Simulation summary

Q: What does DFT-PBE give for TaSiC2(11-20) surface (R3m, rhombohedral) (d_slab = 8.0 Å)?
A: The density of states within about 0.2 eV of the Fermi energy is 0.226 states/eV per atom.

Q: What does DFT-PBEsol give for NiAgIn4 (I422, tetragonal)?
A: The density of states within about 0.2 eV of the Fermi energy is 0.458 states/eV per atom.

Q: What does DFT-PBEsol give for MnZn(110) surface (Pm-3m, cubic) (d_slab = 10.4 Å)?
A: The density of states within about 0.2 eV of the Fermi energy is 0.782 states/eV per atom, the spin polarization near the Fermi level is -56.88 % and the largest atomic spin magnetic moment is 3.361 μ_B.

Q: What does vdW-DF-C09 give for LaCoSi(100) surface (P4/nmm, tetragonal) (d_slab = 6.1 Å)?
A: The density of states within about 0.2 eV of the Fermi energy is 0.930 states/eV per atom and the largest atomic spin magnetic moment is 0.002 μ_B.

Task: estimate the DFT (LDA) result for SrCo2As2(101) surface (I4/mmm, tetragonal) (d_slab = 7.4 Å).
Answer: density of states within about 0.2 eV of the Fermi energy 0.571 states/eV per atom and largest atomic spin magnetic moment 0.001 μ_B

Q: What does DFT (LDA) give for an ultrathin sheet of YBr (yttrium monobromide) (P-3m1, trigonal) (layer count 1)?
A: The density of states within about 0.2 eV of the Fermi energy is 1.369 states/eV per atom.

Q: What does DFT-PBEsol give for HfTa2Si6(001) surface (C222, orthorhombic) (d_slab = 6.6 Å)?
A: The density of states within about 0.2 eV of the Fermi energy is 0.939 states/eV per atom.

Q: What does DFT-PBE give for WPt(101) surface (P4/mmm, tetragonal) (d_slab = 11.4 Å)?
A: The density of states within about 0.2 eV of the Fermi energy is 0.964 states/eV per atom.

Q: What does DFT-PBEsol give for orthorhombic palladium monosilicide(100) surface (d_slab = 11.2 Å)?
A: The density of states within about 0.2 eV of the Fermi energy is 0.413 states/eV per atom.

Task: estimate the DFT-PBEsol result for the (101) face of CuO (cupric oxide) (P4_2/mmc, tetragonal) (d_slab = 5.1 Å).
Answer: density of states within about 0.2 eV of the Fermi energy 0.695 states/eV per atom

Task: estimate the DFT (LDA) result for InAlBi2(11-20) surface (R-3m, rhombohedral) (d_slab = 8.5 Å).
Answer: density of states within about 0.2 eV of the Fermi energy 0.581 states/eV per atom

Q: What does DFT-PBEsol give for rutile tungsten dioxide(100) surface (P4_2/mnm, tetragonal) (d_slab = 12.4 Å)?
A: The density of states within about 0.2 eV of the Fermi energy is 0.334 states/eV per atom.

Q: What does DFT-PBEsol give for the (100) surface of SnSb (I-4m2) (8.9 Å film)?
A: The density of states within about 0.2 eV of the Fermi energy is 0.505 states/eV per atom.

Task: estimate the DFT-PBE result for GaAlNAs (P3m1, trigonal).
Answer: density of states within about 0.2 eV of the Fermi energy 0.142 states/eV per atom

Q: What does DFT-PBEsol give for the (110) surface of L10 AuCu (P4/mmm) (6.0 Å film) (remark: doubtful)?
A: The density of states within about 0.2 eV of the Fermi energy is 0.391 states/eV per atom.

Task: estimate the DFT-PBE result for the (100) surface of TiGeSi (Fdd2) (4.9 Å film).
Answer: density of states within about 0.2 eV of the Fermi energy 0.497 states/eV per atom